O vacancy complexed with NH near the m-HfO₂(001)/a-SiO₂ heterointerface, defect depth 0.7 Å from interface 1, host m-HfO₂ by TASK (remark: one site in one model; the passivant doesn't stay bonded at the defect; the defect moves or rebonds away from this site; the same calculation in HSE06 missed its lab check) => (+4/+3) charge transition level above the VBM of monoclinic HfO₂ 0.75 eV